Simulation summary

| crystal | system | method | remark | result |
|---|---|---|---|---|
| bixbyite Dy2O3 | Co on Dy's site, on the 8a site with 6 O neighbours at a mean 2.28 Å | r2SCAN | - | unpaired electron count excluding 4f shells at charge +2 2; unpaired electron count excluding 4f shells at charge +1 1; unpaired electron count excluding 4f shells at charge 0 4; unpaired electron count excluding 4f shells at charge -1 3; unpaired electron count excluding 4f shells at charge -2 2 |
| clean (110) surface of tungsten | surface W atom (bonded to 10 W, and to O of the adsorbate; 0.1 Å above the adsorbate-free surface's top heavy atom) beside intact adsorbed H2O, adsorbed at an areal density of 0.88/nm² | r2SCAN on r2SCAN+rVV10 geometries | - | Bader charge on W in the ground state 0.21 e; Bader charge on W in the core-hole state, including the charge of the hole -0.37 e |
| O vacancy near the amorphous HfO2/amorphous SiO2 interface | 0.8 Å into the a-SiO2 from interface 1 | HISS | one site in one model; a metastable level in HSE06; the same calculation in HSE06 missed its lab check | (+1/0) charge transition level above the VBM of amorphous HfO2 2.05 eV |
| polar orthorhombic (Pca21) HfO2 with Lu on 6.25% of the cation sites and compensating vacancies on 1.56% of the O sites | epitaxial constraint: polar phase (111), biaxial strain -2%, orientation of lowest energy for this phase, 1 SQS, Hf30Lu2O63 | HSE06 on r2SCAN+rVV10 geometries | not checked against measurements | energy relative to the polar orthorhombic Pca2_1 film -0.9 meV per formula unit |
| amorphous indium-zinc oxide (1:5 In:Zn) | O atom (bonded to 2 In and 2 Zn; 2.85 Å from the defect) at an O vacancy holding one H (charge +1; as H on metal; the missing O was bonded to 4 Zn; nearest metals Zn at 1.9 Å, Zn at 2.0 Å, Zn at 2.0 Å, Zn at 2.6 Å and In at 3.0 Å) | LAK on r2SCAN geometries | such values missed their lab check; a learned potential made the glass | nuclear quadrupole coupling constant C_Q of ¹⁷O 2.28 MHz |
| (100) face of silicon, 2×1 reconstructed and covered with one hydrogen per dimer atom, after 5.1 hydrogen atoms per square nanometer are swapped for bromine | recoil ejection of SiBr from the surface, T = 0 K, supercell area 1.18 nm², one trajectory following a 17.54 eV outward normal recoil of the whole SiBr species, with its Si atom 2.08 Å deeper than the topmost atom and 3 Si–Si bonds to the surface | r2SCAN molecular dynamics | - | vertical displacement of SiBr at 9.35 fs 0.52 Å; vertical displacement of SiBr at 19.14 fs 1.03 Å; vertical displacement of SiBr at 29.24 fs 1.53 Å; vertical displacement of SiBr at 39.75 fs 2.00 Å; vertical displacement of SiBr at 52.6 fs 2.56 Å; vertical displacement of SiBr at 64.23 fs 3.04 Å |
| Cl/Ge(100)-(2×1) (two Cl per dimer, one on each atom) | one impact of a neutral 25 eV Ar atom, normal incidence, aimed 0.1 Å from the highest Ge atom, on a line passing 0.70 Å from an Cl 2.0 Å above the top and 0.10 Å from an Ge at the top, slab at 0 K | r2SCAN molecular dynamics | not checked against measurements; one trajectory, not a mean | kinetic energy of the reflected argon atom 0.31 eV; kinetic energy of reflected argon normalised to its impact energy (E/E_0) 1.2 %; final polar angle of the scattered Ar atom relative to the surface normal 17 degrees; Ar scattering angle on reflection (0 = undeflected) 163 degrees |
| MoSi2(112) surface reaction MoCl4* → MoCl3* + Cl* (tetragonal structure, Si-terminated slab, 8.1 at./nm² of preadsorbed Cl) | in-plane cell area 1.24 nm² | rev-vdW-DF2 | this method missed its lab check on clean surfaces' barriers; the layer has a lower arrangement that the search missed; the surface itself rearranges; may include a further rebuilding of the surface; no saddle, and the path may rise further | maximum energy along the proposed reaction path, relative to the gas-phase reactant 1.27 eV |
| reaction NiCpN* → Ni(Cp)* + N* on Al-terminated NiAl(100) | - | harmonic transition-state theory on r2SCAN+rVV10//rev-vdW-DF2 | the same calculation in rev-vdW-DF2 missed its lab check on barriers | log10 of the rate constant of the forward reaction in s⁻¹ at 200 °C 7.8; log10 of the rate constant of the forward reaction in s⁻¹ at 300 °C 8.7; log10 of the rate constant of the forward reaction in s⁻¹ at 400 °C 9.3; base-10 logarithm of the per-site reverse rate constant in s⁻¹ at 300 °C and unit coverages -5.6 |
| Mg-doped BAs (F-43m, 6.25% of B sites substituted, 2.3×10²¹ cm⁻³) | non-SOC calculation, ordered array of neutral impurities, host at its undoped r2SCAN lattice constants | TASK on r2SCAN geometries | not checked against measurements; the Fermi level is uncertain | E_V − E_F 0.535 eV; ε_c − ε_F 1.879 eV |
| the reaction N2H4* → NH2NH* + H* on Rh(211) precovered with 1.7 acac per nm² | 1.78 nm² cell, acac: acetylacetonate | harmonic transition-state theory on optB88-vdW//rev-vdW-DF2 | the same calculation in rev-vdW-DF2 missed its lab check on clean surfaces' barriers; any barrier to entering the layer is left out | log10 of the probability of reaction per impinging gas molecule at 300 °C, provided the layer does not block it 0.0 |
| O vacancy near the interface of SiO2 on relaxed Si0.25Ge0.75(001) | within a-SiO2, 4.0 Å beyond interface 1, first shell of 2 Si | r2SCAN | one site in one model; not converged with the cell's size; the same calculation in HSE06 missed its lab check | U_eff (q = +1) -1.87 eV |